crystal, space group, system, method, result
ZrTe2, "R-3m, rhombohedral", at 4.5 GPa, DFT (LDA), V/N 26.3 Å³/atom
PbCdSe2, "R3m, rhombohedral", -, DFT (LDA), lowest zone-centre optic mode frequency (negative when imaginary) 31.51 cm-1